Task: estimate the r2SCAN result for an O atom (bonded to 2 Ga and 1 Zn; to 2 Ga and 2 Zn without the defect; 2.93 Å from the defect) at interstitial H (charge +1; as a hydroxyl; nearest metals Zn at 2.6 Å, Zn at 2.6 Å, In at 2.8 Å, In at 2.9 Å and Ga at 3.2 Å) in low-density a-InGaZnO4 model with ρ = 5.24 g·cm⁻³ (remark: such values missed their lab check; a learned potential made the glass).
Answer: ¹⁷O quadrupolar coupling constant C_Q 5.79 MHz and quadrupole asymmetry parameter η 0.55